Calculations on MeCpH adsorbed on Pt(111) (MeCpH: 1-methylcyclopentadiene) with rev-vdW-DF2 (remark: this method missed its lab check) yield a ΔE_ads (negative for stable adsorption) of -2.42 eV and a formation energy w.r.t. CH₄(g) + H₂(g) of 4.06 eV.
Calculations on CH3 adsorbed on Rh(111) precovered with 4.0 CHC per nm² (1.01 nm² cell) with rev-vdW-DF2 (remark: this method missed its lab check on clean surfaces; the surface itself rearranges; the layer rearranges into a lower form than its reference) yield a ΔE_ads (negative for stable adsorption) of -1.97 eV and an E_ads − E_ads(clean surface), positive if weaker of 0.16 eV.
With RPA+rSE@PBEsol//r2SCAN+rVV10, we obtain for TiCl₄ on GaN(0001) terminated by a 3:1 mix of NH₂ and NH₃ on the top Ga atoms (intact molecule, surface coverage 0.95 nm^-2) (remark: not checked against measurements; the slab has an unscreened polarization field) a binding energy to the surface (negative if bound) of -0.49 eV.
With r2SCAN+rVV10, we obtain for EtOH adsorbed on α-cristobalite SiO2(101) with 4.9 single silanols per nm² (intact molecule, surface coverage 0.61 nm^-2) (remark: this method missed its lab check) a binding energy to the surface (negative if bound) of -0.87 eV.
Calculations on atomic H adsorbed on fluorinated anatase TiO2(001), with 4.7 terminal F per nm² (adsorbate density 0.78 nm^-2) with HSE06-D3//r2SCAN+rVV10 (remark: not checked against measurements; the program warned about an electronic state; a self-trapped state could be lower; the gap nearly closes, so it's sensitive to the cell and method; distant slab atoms move, so it may depend on the cell's size; the real surface's reconstruction is left out) yield a binding energy to the surface (negative if bound) of -1.69 eV and an adsorption energy relative to ½ H₂ of 0.58 eV.
Calculations on N₂ on F-precovered Mo(110) (10.7 F/nm²) (A = 1.12 nm²) with RPBE//rev-vdW-DF2 (remark: the same calculation in rev-vdW-DF2 missed its lab check on clean surfaces; the layer rearranges into a higher form than its reference, and a lower one may exist; the layer has a lower arrangement that the search missed) yield a ΔE_ads (negative for stable adsorption) of -0.22 eV and an E_ads − E_ads(clean surface), positive if weaker of 0.55 eV.
With RPBE//rev-vdW-DF2, we obtain for CH₃Cl adsorption on Si-terminated MnP-type RhSi(011), axes ordered b < a < c (remark: the same calculation in rev-vdW-DF2 missed its lab check) a ΔE_ads (negative for stable adsorption) of 0.07 eV and a formation energy referenced to gas-phase CH₄, HCl and H₂ of 1.01 eV.
With RPBE//rev-vdW-DF2, we obtain for the BH₂OC(CF₃)(CHC(CF₃)(O)) adsorbate on Ir(211) (remark: the same calculation in rev-vdW-DF2 missed its lab check; a bond is so stretched that an adsorbate may be little more than its pieces; some starts fell apart, so it may be short-lived) a ΔE_ads (negative for stable adsorption) of -1.13 eV and a formation energy, gas references BH₃, H₂O, CH₄, HF and H₂ of 8.90 eV.
With HSE06-D3//r2SCAN+rVV10, we obtain for tBuCOOH adsorbed on Si0.5Ge0.5(100)-(2×1), with one H on each dimer atom (intact molecule, surface coverage 0.82 nm^-2) (remark: not checked against measurements; one random arrangement of the alloy; at best metastable, as a reacted form is lower in r2SCAN+rVV10) a binding energy to the surface (negative if bound) of -0.45 eV.
Calculations on benzotriazole adsorbed on TiN(111), with a full layer of O in the places of the next N (intact molecule, surface coverage 1.08 nm^-2) with vdW-DF2 (remark: not checked against measurements; an idealized termination; a bond of the surface opens) yield a binding energy to the surface (negative if bound) of -1.32 eV.
Calculations on MeNH2 adsorbed on bare CoSi2(111), ending in a Si-Co-Si trilayer (intact molecule, surface coverage 0.91 nm^-2) with RPBE (remark: not checked against measurements) yield a binding energy to the surface (negative if bound) of -0.72 eV.
With vdW-DF2, we obtain for SiMe3(NHSiMe3) adsorbed on W(110), with half a layer of O in threefold hollows (2×1) (intact molecule, surface coverage 0.88 nm^-2) (remark: not checked against measurements) a binding energy to the surface (negative if bound) of -0.69 eV.
With HSE06-D3//r2SCAN+rVV10, we obtain for tBuCOOH adsorbed on bare α-MoO3(010) (intact molecule, surface coverage 0.77 nm^-2) a binding energy to the surface (negative if bound) of -0.51 eV.
With rev-vdW-DF2//r2SCAN+rVV10, we obtain for atomic Br on H/Si(100)-(2×1) with a single H bonded to every dimer atom (adsorbate density 0.85 nm^-2) (remark: not checked against measurements; a bond of the surface opens) a binding energy to the surface (negative if bound) of -1.45 eV and an adsorption energy relative to ½ Br₂ of -0.21 eV.
Calculations on EtSH adsorbed on bare NiSi(010), in the setting Pnma, whose b is the shortest axis (coverage 0.89 per nm², intact) with r2SCAN+rVV10 (remark: not checked against measurements; the thin slab distorts; the surface is metastable, as it has a lower form; at best metastable, as a reacted form is lower in r2SCAN+rVV10) yield a binding energy to the surface (negative if bound) of -1.20 eV.
Calculations on RuCpEt(CO)2 adsorbed on amorphous Si2N2O with 1.7 NH2, 3.4 OH and 3.4 NH per nm² (intact molecule, surface coverage 0.85 nm^-2) with HSE06-D3//r2SCAN+rVV10 (remark: not checked against measurements; one small patch, and a learned potential made the glass; the surface is metastable, as it has a lower form) yield a binding energy to the surface (negative if bound) of -0.90 eV.
With rev-vdW-DF2//r2SCAN+rVV10, we obtain for Pt(MeCp)Me3 adsorbed on hydroxylated monoclinic HfO2(-111), with 2.3 terminal OH and 2.3 bridging OH per nm² (intact molecule, surface coverage 0.76 nm^-2) (remark: not checked against measurements) a binding energy to the surface (negative if bound) of -0.75 eV.
Calculations on AlMe2Cl adsorbed on bare WC(0001), ending in W (coverage 1.14 per nm², intact) with vdW-DF2 (remark: the same calculation in r2SCAN+rVV10 missed its lab check; counts from the monomer, though the vapour can be largely dimers; at best metastable, as a reacted form is lower in r2SCAN+rVV10) yield a binding energy to the surface (negative if bound) of -1.20 eV.
Calculations on Ru(C2H5)Cp(CO)2 adsorbed on Ru(0001) precovered with 1.9 (Cp) per nm² (A = 1.59 nm²) with rev-vdW-DF2 (remark: this method missed its lab check on clean surfaces) yield a ΔE_ads (negative for stable adsorption) of -2.80 eV and an E_ads − E_ads(clean surface), positive if weaker of 0.01 eV.
Calculations on Zr(NMe2)4 adsorbed on bare bixbyite Y2O3(111) (intact molecule, surface coverage 0.52 nm^-2) with ωB97M-V//r2SCAN+rVV10 (remark: not checked against measurements) yield a binding energy to the surface (negative if bound) of -3.55 eV.
With rev-vdW-DF2//r2SCAN+rVV10, we obtain for SiCl₄ adsorbate on the clean (110) face of rutile-structured GeO₂ (intact molecule, surface coverage 0.93 nm^-2) (remark: not checked against measurements; depends on the slab's thickness; at best metastable, as a reacted form is lower in r2SCAN+rVV10) a binding energy to the surface (negative if bound) of -0.58 eV.
Calculations on AlHMe2 adsorbed on a free monolayer of MoS2 (intact molecule, surface coverage 0.72 nm^-2) with ωB97M-V//r2SCAN+rVV10 (remark: not checked against measurements; counts from the monomer, though the vapour can be largely dimers) yield a binding energy to the surface (negative if bound) of -0.60 eV.
Calculations on Al(N(CH3)2)Cl2 adsorbed on Al/Rh-terminated RhAl(110) with optB88-vdW//rev-vdW-DF2 (remark: the same calculation in rev-vdW-DF2 missed its lab check) yield a ΔE_ads (negative for stable adsorption) of -2.42 eV and an E_f [Al(s)/CH₄(g)/NH₃(g)/HCl(g)/H₂(g) references] of -3.26 eV.
Calculations on SiMe3(NMe2) adsorbed on bare InP(110) (intact molecule, surface coverage 0.68 nm^-2) with r2SCAN+rVV10 (remark: this method missed its lab check) yield a binding energy to the surface (negative if bound) of -1.17 eV.
Calculations on HF on 4H-polytype SiC(0001̄) whose top C atoms each carry one H (intact molecule, surface coverage 1.02 nm^-2) with RPA+rSE@PBEsol//r2SCAN+rVV10 (remark: not checked against measurements) yield a binding energy to the surface (negative if bound) of -0.17 eV.
With r2SCAN+rVV10, we obtain for Pt(PF3)4 adsorbed on bare Cu(111) (coverage 1.14 per nm², intact) (remark: this method missed its lab check; at best metastable, as a reacted form is lower in r2SCAN+rVV10) a binding energy to the surface (negative if bound) of -0.96 eV.
Calculations on Ru(EtCp)2 adsorbed on amorphous Al2O3 with 7.2 OH per nm² (coverage 0.45 per nm², intact) with RPBE-D3//r2SCAN+rVV10 (remark: not checked against measurements; one small patch, and a learned potential made the glass; the surface is metastable, as it has a lower form) yield a binding energy to the surface (negative if bound) of -1.07 eV.
With rev-vdW-DF2//r2SCAN+rVV10, we obtain for ClF3 adsorbed on amorphous Si3N4 with 4.3 NH2 and 4.3 NH per nm² (coverage 0.86 per nm², intact) (remark: not checked against measurements; one small patch, and a learned potential made the glass; the surface is metastable, as it has a lower form; at best metastable, as a reacted form is lower in r2SCAN+rVV10) a binding energy to the surface (negative if bound) of -1.59 eV.
Calculations on ZnMe2 adsorbed on bare amorphous InGaZnO4 (intact molecule, surface coverage 0.86 nm^-2) with HSE06-D3//r2SCAN+rVV10 (remark: not checked against measurements; one small patch, and a learned potential made the glass; at best metastable, as a reacted form is lower in r2SCAN+rVV10) yield a binding energy to the surface (negative if bound) of -1.27 eV.
With rev-vdW-DF2, we obtain for MoCl5 adsorbed on Si-terminated tetragonal MoSi2(112) precovered with 19.4 Mo per nm² (1.24 nm² cell) (remark: this method missed its lab check on clean surfaces; the surface itself rearranges; the layer rearranges into a lower form than its reference; an adsorbed state may be short-lived; it may split as it lands) a ΔE_ads (negative for stable adsorption) of -8.25 eV.
With HSE06-D3//r2SCAN+rVV10, we obtain for Ga(NMe2)3 adsorbed on hydroxylated bixbyite In2O3(111), with 3.4 bridging OH per nm² (intact molecule, surface coverage 0.56 nm^-2) (remark: not checked against measurements; counts from the monomer, though the vapour can be largely dimers; a bond of the surface opens) a binding energy to the surface (negative if bound) of -3.05 eV.
Calculations on Al(CH₃)I₂* on γ-TiAl(110) with Al termination with optB88-vdW//rev-vdW-DF2 (remark: the same calculation in rev-vdW-DF2 missed its lab check; some starts fell apart, so it may be short-lived) yield a ΔE_ads (negative for stable adsorption) of -1.90 eV and a formation energy relative to Al(s), CH₄(g), HI(g) and H₂(g) of -3.42 eV.